First-principles data

coincidence interface of Al-terminated θ-CuAl2(001) with Ta-terminated WC-type TaN(0001), 3:15 surface unit cells, twist angle 15°, in-plane strain in TaN of 0.1% and -3.7%
functional: DFT-r2SCAN
remark: an idealized interface; the partner is strained, as a thick film wouldn't be; a lower structure may exist
shortest Al-N distance across the interface: 3.65 Å
shortest Al-Ta distance across the interface: 2.73 Å
shortest Cu-Ta distance across the interface: 4.00 Å